DFT results

1T'-tungsten ditelluride in P2₁/m, freestanding sheet, number of layers: 1 by rev-vdW-DF2 => DOS near E_F (about ±0.2 eV) 0.157 states/eV per atom